First-principles data

Calculations on Al on Si's site next to interstitial H in diamond cubic Si (Fd-3m) (charge 0, Cs symmetry, local vibrational mode: the highest of 2, mainly a stretch of Si-H) with DFT-r2SCAN (remark: rough, as the stretch pulls hard on its neighbours) yield a harmonic frequency ω of 2242 1/cm, a harmonic frequency calculated in the 64-atom host supercell with one k-point of 2178 1/cm and a harmonic frequency with the defect's H replaced by D of 1601 1/cm.

With r2SCAN+rVV10, we obtain for the band of the O-H stretch of hydrogen-bonded OH bonded to Si (the highest in wavenumber of 3 such; one mode per cell) at the reacting site before the step O-H* + O-Hf(C5H5)(NMe2)2* → (O)2Hf(C5H5)(NMe2)* + HNMe2 (earlier: HfCp(NMe2)3 binds at O-H and loses NMe2 as HNMe2) on amorphous SiO2 surface model (OH coverage = 4.1 nm⁻²) (cell area 1.5 nm²) (remark: such values missed their lab check in r2SCAN+rVV10; one small patch, and a learned potential made the glass) a harmonic frequency ω of 3534 1/cm and a vibrational wavenumber in the harmonic approximation with hydrogen exchanged for deuterium of 2574 1/cm.